Simulation summary

compound; space group; theory; mean electron mass [electron masses]
NaIrSe2; P-3m1; rSCAN; 0.32